Computed values

When RbCu₃Se₂ in P-3m1, trigonal is calculated with LDA, the atomic volume is 25 Å^3/atom. We ran r2SCAN on ZrTiBSe in P-6m2, hexagonal and found that its bulk resistivity at room temperature is 34 μΩ-cm.